First-principles data

- orthorhombic Y2In3 in Fdd2, Cd_In center (11-fold site), 1/18 substitution: N12 (remark: doubtful: it includes the strain energy of another functional's geometry) substitution energy E_sub 0.32 eV
- monoclinic ordered InP0.5As0.375Sb0.125 in Cm, Sn_In center (site 7 of 8), 1/16 substitution: r2SCAN meta-GGA lattice parameter along the a axis 28.08 Å, unit-cell edge length b 4.333 Å, c 7.420 Å, mean dopant–neighbour distance over the 4 closest atoms 2.686 Å, change in average atomic volume 0.853 %
- trigonal RbCrSe2 in P-3m1, I_Se center, 1/18 substitution: HSE06 hybrid DFT calculated largest spacing between adjacent energy levels near the Fermi level 0.816 eV, total spin magnetic moment of the cell 28 μB, maximum site-projected spin moment 3.475 μB
- monoclinic Cs3IrF6 in C2/m, (010)-oriented surface, thickness t = 12.8 Å: HSE06 hybrid DFT calculated electronic band gap 3.44 eV
- orthorhombic ordered Ga0.5Al0.5N in Pna21, (010)-oriented surface, thickness t = 9.4 Å: WC ionisation energy 5.88 eV
- Sr2Ag4SbAs3 in C222, Ge substituting for As (8-fold site), 1 in 9: BEEF-vdW N(E) within ~0.4 eV of EF 0.274 states/eV per atom
- Nb2CSi in P63/mmc: MGGAC N(E) within ~0.4 eV of EF 0.348 states/eV per atom
- Al2S2Se in C2/m, sheet, 2 layers: HSE06+D3 (remark: doubtful) average electron effective mass 0.30 mₑ
- orthorhombic Sc2ZrO in Cmmm, (100)-oriented surface, thickness t = 4.8 Å: DFT-LDA (remark: doubtful: it includes the strain energy of another functional's geometry) surface energy σ 1.55 J/m^2
- rhombohedral ordered Hg0.2Zn0.8S0.4Te0.6 in R3m, (11-20)-oriented surface, thickness t = 6.2 Å: r2SCAN meta-GGA ionisation energy 5.63 eV
- orthorhombic Re3PtFe4 in Fmm2: PET-OMat-S (machine-learned potential) ΔEf 0.00 eV per atom
- beta-BaV2P4O14, Sn_V center, 1/4 substitution: HSE06 hybrid DFT substitution energy E_sub 4.51 eV
- tetragonal PbSe2 in I4/mcm, Lu_Pb center, 12.5% Lu doping: HSE06 hybrid DFT calculated largest spacing between adjacent energy levels near the Fermi level 0.523 eV, calculated gap between the highest occupied and lowest unoccupied levels 0.000 eV
- monoclinic Ta2Se3 in P21/m, (110)-oriented surface, thickness t = 5.9 Å: DFT-LDA (remark: doubtful: it includes the strain energy of another functional's geometry) surface energy σ 0.64 J/m^2
- trigonal HfNiAuAl in P-3m1, (10-10)-oriented surface, thickness t = 7.3 Å: r²SCAN+rVV10 surface energy σ 2.48 J/m^2
- orthorhombic VAu6Cu in Pmmm, Pt_Cu center, 1/4 substitution: HSE12 N(E) within ~0.4 eV of EF 0.294 states/eV per atom, total spin magnetic moment of the cell 0.000 μB, maximum site-projected spin moment 2.643 μB
- monoclinic TiNb4 in C2/m, (100)-oriented surface, thickness t = 6.7 Å: SG4 surface energy σ 2.71 J/m^2
- monoclinic RhCo in C2/m: DFT (PBEsol) shortest interatomic contact 2.493 Å
- Au2InBSe4 in I-4: r2SCAN meta-GGA N(E) within ~0.4 eV of EF 0.160 states/eV per atom
- orthorhombic Cu2SiTe3 in Imm2, (100)-oriented surface, thickness t = 8.4 Å: DFT (PBEsol) surface energy σ 0.33 J/m^2
- rhombohedral V3Mo4 in R-3: HSE06 hybrid DFT N(E) within ~0.4 eV of EF 0.581 states/eV per atom
- tetragonal Hf2CN in P4/nmm, (110)-oriented surface, thickness t = 11.4 Å: AM05 calculated electronic band gap 0.00 eV
- trigonal CaMg2P2O8 in P-3, (10-11)-oriented surface, thickness t = 11.5 Å: AM05 ionisation energy 6.31 eV
- HfTi5Te18 in P1: rVV10 N(E) within ~0.4 eV of EF 0.407 states/eV per atom, alloy formation enthalpy from the P21/m parent compounds HfTe3 and TiTe3 2.461 meV/atom